Simulation summary

[HSE06] monoclinic HfO2 in P21/c, Ti on Hf's site next to interstitial F, charge -2, spin 1/2, about C1 symmetry, nucleus: Ti with 7 O at 1.97 to 2.39 Å, part of the defect and with the most spin: net spin on the atom (in its Voronoi cell) = 0.904 electrons, net s spin on the atom (in its PAW sphere) = 0.006 electrons, net p spin on the atom (in its PAW sphere) = 0.007 electrons, net d spin on the atom (in its PAW sphere) = 0.864 electrons
[optB88-vdW//rev-vdW-DF2] N2H4* → 2 NH2* on CO-precovered Mo(110) (12.5 CO/nm²), periodic surface cell of 1.12 square nanometres (remark: the same calculation in rev-vdW-DF2 missed its lab check on clean surfaces' barriers; any barrier to entering the layer is left out): energy of the transition state relative to the gas-phase reactant = -0.28 eV
[r2SCAN] SiO2 in P3121, cleavage on the (01-11) plane, α-quartz structure, cut between atomic planes 0.94 Å apart, with O outermost on both sides (remark: the indices depend on the axes' setting, which may be turned 180° about c from the usual one; on a k-mesh that may miss the band edges): theoretical band gap (at a rigid opening of 0.15 Å) = 6.46 eV, theoretical band gap (at a rigid opening of 0.3 Å) = 6.08 eV, theoretical band gap (at a rigid opening of 0.45 Å) = 5.51 eV, theoretical band gap (at a rigid opening of 0.6 Å) = 4.76 eV, theoretical band gap (at a rigid opening of 0.8 Å) = 3.70 eV, theoretical band gap (at a rigid opening of 1.05 Å) = 2.55 eV
[rev-vdW-DF2] the reaction SiHCl3* → SiHCl2* + Cl* on Ni/Si-terminated NiSi(111) precovered with 6.9 Cl per nm², 1.16 nm² cell (remark: this method missed its lab check on clean surfaces' barriers; the layer rearranges into a higher form than its reference, and a lower one may exist): activation barrier from the adsorbed reactant = 1.97 eV, reverse activation barrier from the separately adsorbed products = 1.69 eV, energy of the transition state relative to the gas-phase reactant = 1.59 eV